First-principles data

gas-phase dissociative ionization e⁻ + TeCl(NHMe) → Te(NHMe) + Cl⁺ + 2 e⁻
functional: CCSD(T)//ωB97X-D3(BJ)
remark: not checked against measurements
0 K thermochemical threshold energy: 15.66 eV

W (110), bare, reaction HfI4 → HfI3* + I* at a full inhibitor layer of aniline (bound by aniline → C6H6N* + ½ H2; 2.0 per nm²), less one molecule per cell,, 1.48 nm² surface unit cell, gas-phase pressure of 10 Pa
functional: transition-state theory on r²SCAN+rVV10
remark: not checked against measurements; from a constrained structure, not a true saddle; the product can fall back, so it assumes a further step that takes 1 s; with estimated vibrations
log10 of the net rate per site in s⁻¹ at 150 °C, for this reaction in the absence of competing ones: 2.6
log10 of the net rate per site in s⁻¹ at 250 °C, for this reaction in the absence of competing ones: 2.2
log10 of the net rate per site in s⁻¹ at 350 °C, for this reaction in the absence of competing ones: 2.0

organosilica glass (SiCOH) with Si:CH3 = 3:2 (model composition Si27C18O45H54), one He atom, guest in the most stable position of one cell, its centre 2.35 Å from the nearest atom of the empty glass, nearest guest–host pair He–H at 2.47 Å
functional: r²SCAN+rVV10
remark: not checked against measurements; the glass is a bond-switching model
E(host + dissolved gas) − E(host) − E(free gas): -0.03 eV
ZPE correction to E_sol: 0.02 eV

the aqueous cleavage of the Si-N bond of SiF3-N(SiH3)2 (a cluster model of silicon nitride) by HF with H3O⁺, 3 further explicit waters, etchant at 1 mol/L, its parts already together, an alternative to the lowest path found, associative path
functional: r²SCAN-D4/SMD//B3LYP-D4
remark: this method missed its lab check; ωB97M-V's Si-N barriers are far below those from measured etch rates
Gibbs free energy barrier at 25 °C (largest rise from the reactants or any preceding minimum): 47.1 kJ/mol